Simulation summary

We ran r2SCAN, from the optical spectrum on Ru2MgY2 in I4/mmm, No. 139 and found that its free-carrier plasma energy is 4.29 eV.
We ran r2SCAN, from the optical spectrum on RhTe3 in C2/m, No. 12 (wavelength: 633, thickness: 10) and found that its free-carrier plasma energy is 3.25 eV.
When Mo3Si4 in I4/mmm (wavelength: 1550, thickness: 10) is calculated with PBEsol, from the optical spectrum, the free-carrier plasma energy is 2.36 eV.
When KCu8Se8 in P-3m1 is calculated with r2SCAN+rVV10, from the optical spectrum, the free-carrier plasma energy is 3.06 eV.
When Mg3Sr2Li in P6_3/mmc, No. 194 is calculated with r2SCAN, from the optical spectrum, the free-carrier plasma energy is 3.92 eV.
When Zn3Mo in Pm-3m, No. 221 is calculated with r2SCAN, from the optical spectrum, the free-carrier plasma energy is 4.02 eV.
We ran r2SCAN, from the optical spectrum on MoNiSi in Cmcm and found that its free-carrier plasma energy is 3.02 eV.
We ran r2SCAN, from the optical spectrum on CuMg2 in Pnma, No. 62 (wavelength: 633, thickness: 10) and found that its free-carrier plasma energy is 6.80 eV.
We ran r2SCAN+rVV10, from the optical spectrum on CuSe in P4/nmm and found that its free-carrier plasma energy is 4.83 eV.
We ran r2SCAN, from the optical spectrum on Pd2BaP2 in I4/mmm, No. 139 (wavelength: 633, thickness: 10) and found that its free-carrier plasma energy is 4.73 eV.
When RbTa2O2Cl4 in Pmm2 is calculated with r2SCAN+rVV10, from the optical spectrum, the free-carrier plasma energy is 2.41 eV.
When Pb2SbTe in P4/nmm is calculated with r2SCAN, from the optical spectrum, the free-carrier plasma energy is 4.49 eV.
When Ir4RbSi3 in P4/mmm, No. 123 (wavelength: 633, thickness: 10) is calculated with r2SCAN, from the optical spectrum, the free-carrier plasma energy is 4.04 eV.
We ran r2SCAN, from the optical spectrum on CuCaGe in P-6m2, No. 187 and found that its free-carrier plasma energy is 5.26 eV.
When Sc2PCl2 in R-3m is calculated with r2SCAN+rVV10, from the optical spectrum, the free-carrier plasma energy is 3.43 eV.
When RhK3Ge in P4/nmm, No. 129 is calculated with r2SCAN, from the optical spectrum, the free-carrier plasma energy is 3.17 eV.
When Mg3Ag12Hg3Ga2 in R32 (wavelength: 633, thickness: 10) is calculated with PBEsol, from the optical spectrum, the free-carrier plasma energy is 3.92 eV.
When ZnMg2 in I4/mmm, No. 139 is calculated with r2SCAN, from the optical spectrum, the free-carrier plasma energy is 8.51 eV.
When Sn6SrBa in P-6m2, No. 187 is calculated with r2SCAN, from the optical spectrum, the free-carrier plasma energy is 5.28 eV.
When Ta2Si2CN4 in P-3m1, No. 164 (wavelength: 633, thickness: 10) is calculated with r2SCAN, from the optical spectrum, the free-carrier plasma energy is 4.21 eV.
We ran r2SCAN+rVV10, from the optical spectrum on NbTe3 in P21/m and found that its free-carrier plasma energy is 3.92 eV.
We ran r2SCAN, from the optical spectrum on MoNbSeS2 in P2_1/m, No. 11 and found that its free-carrier plasma energy is 2.59 eV.
When Rh2Lu Laves phase is calculated with r2SCAN+rVV10, from the optical spectrum, the free-carrier plasma energy is 3.85 eV.
We ran r2SCAN, from the optical spectrum on HfB12 in Fm-3m, No. 225 (wavelength: 633, thickness: 10) and found that its free-carrier plasma energy is 6.75 eV.